Simulation summary

Na3PrB2O6 [P21/c, monoclinic]
functional: r²SCAN
electron DOS effective mass: 0.55 m0
effective DOS N_c (T = 300 K): 1e+19 cm⁻³
spacing of the two lowest CBs: 1.05 eV
effective mass of a hole (m*_h): 6.5 m0
m_dh*: 7.5 m0
hole effective density of states (Nv) at room temperature: 5.1e+20 cm⁻³

Hf3Fe2Ir [P4/mmm], 193Ir Mössbauer spectrum
functional: r²SCAN
Ir isomer shift δ (vs. Ir metal): 1.19 mm/s

NiBi2GeO6 [R3, rhombohedral]
functional: r²SCAN+U shifted to the HSE06 gap
refractive index for 589 nm light polarised normal to the c axis: 2.42
refractive index n in the crystallographic c direction at λ = 589 nm: 2.37

SnCr4Se8 [R-3m, rhombohedral], Mössbauer hyperfine parameters of 119Sn
functional: r²SCAN
isomeric shift of Sn referred to CaSnO3 or SnO2: 2.90 mm/s
ΔE_Q(Sn): 0.25 mm/s
zz component of the Sn electric-field-gradient tensor in its principal axis system: -2.98 ×10²¹ V/m²
asymmetry parameter of the electric field gradient at Sn: 0.00